Simulation summary

1. triclinic C₈H₁₀INO (P-1): r2SCAN+D3(BJ)-ATM atomic volume 10 Å3/atom